Calculated properties

tetragonal P42/nmc HfO2 with Yb substituting 12.5% of the cation sites and charge-compensating vacancies on 3.12% of the O sites, zero stress, one Hf28Yb4O62 special quasirandom structure (SQS)
functional: hybrid DFT (HSE06)
remark: the same calculation in r2SCAN+rVV10 missed its lab check; the tetragonal cell is distorted, and is tetragonal only on average; the cell is held, and may deform if free; nearer to cubic than to tetragonal
⟨ε^S⟩, static relative permittivity: 26.2
lowest principal clamped static permittivity ε^S: 23.8
intermediate principal component of the static permittivity tensor (clamped): 26.2
highest principal component of the static clamped-strain permittivity: 28.6

melt-quenched amorphous InGaZnO4 (quench rate 270 K/ps), Ga atom (bonded to 4 O; 2.38 Å from the defect) at interstitial H (charge +1; as a hydroxyl; nearest metals Ga at 2.4 Å, Zn at 2.4 Å, Zn at 2.6 Å, Zn at 2.9 Å and Zn at 3.2 Å)
functional: DFT (r2SCAN)
remark: not checked against measurements; a learned potential made the glass; without the cell's charged background, about 0.2 eV higher per unit of positive charge; with the core hole its sign may differ
initial-state Ga 1s binding energy relative to the average for gallium in the defect-free film: 0.15 eV
initial-state Ga 1s core-level shift (CLS) from the same atom's binding energy in the pristine structure: 0.40 eV

CH3C(CH)CH adsorbed on Si-terminated hexagonal MoSi2(10-11)
functional: r²SCAN+rVV10//rev-vdW-DF2
remark: the same calculation in rev-vdW-DF2 missed its lab check
formation energy ΔE_f with respect to gaseous CH4 and H2: 3.06 eV

In at the bcc Mo Σ5 (210)[001] symmetric tilt GB, substitutional for Mo in the GB plane, 0.89 nm² per solute
functional: DFT (r2SCAN)
remark: this method missed its lab check
segregation energy relative to a substitutional site in bulk Mo (negative = favorable segregation): -0.26 eV

AlF3/α-AlF3(01-12) with one AlF3 unit added, ligand transfer F* + AlCl(CH3)2 → CH3* + AlFCl(CH3), which hands CH3 to the added Al atom (originally bonded to 5 F), 1.92 nm² supercell
functional: transition-state theory on r²SCAN+rVV10
remark: this method missed its lab check on barriers; a higher saddle may lie on the way; the barrier may be largely the molecule's release from another site; the products lie above the transition state
log10 of the rate constant (s⁻¹) from the adsorbed state at 150 °C: -9.7
log10 of the rate constant (s⁻¹) from the adsorbed state at 250 °C: -5.4
log10 of the rate constant (s⁻¹) from the adsorbed state at 350 °C: -2.4

the reaction TiH(CH3)Cl2* → Ti(CH3)Cl2* + H* on Al-terminated γ-TiAl(110)
functional: RPBE//rev-vdW-DF2
remark: this method puts whole depositions too far uphill; may include the slab's own magnetism
reaction energy with each species adsorbed separately: 0.00 eV

3-atom W cluster on chlorinated monoclinic HfO2(-111), with 2.3 terminal Cl and 6.9 bridging Cl per nm², putative global minimum, including any reaction with the surface
functional: r²SCAN+rVV10
remark: this method missed its lab check; it reacts with the surface, and a lower structure may well be missing
E/atom above the bulk metal: 3.50 eV
energy released per atom on forming the adsorbed cluster from free gas-phase atoms (positive if exothermic): 4.85 eV

CsCl-type YTl, structure optimized with r2SCAN
functional: r²SCAN + SOC + Boltzmann transport with a constant mean free path
remark: the same calculation in r2SCAN missed its lab check
low-field ordinary Hall constant at 295 K (positive if hole-like): -2.09 ×10⁻¹⁰ m³/C